Simulation summary

## MoSSe bilayer sliding from AbA BcB to AbA CaC stacking, lower layer S-Mo-Se and upper layer Se-Mo-S from the bottom, at 2 GPa vertical pressure, sites listed from the bottom up, capitals for anions
optB86b-vdW results
remark: not checked against measurements; sensitive to the choice of valence shells
sliding barrier ΔE: 26.91 meV per unit cell
area-normalized sliding barrier: 2.987 meV/Å^2
critical shear stress for interlayer sliding: 809 MPa